| compound | space group | case | functional | remark | q_max (stable charge states) [e] | lowest stable charge state q [e] |
|---|---|---|---|---|---|---|
| Si2CN4 | No. 41 | P incorporated on the N sublattice (PN), at the 8b Wyckoff position with 1 C nearest neighbours, average distance 1.21 Å | r2SCAN with HSE06 band edges | a further charge may be stable | 2 | 0.00 |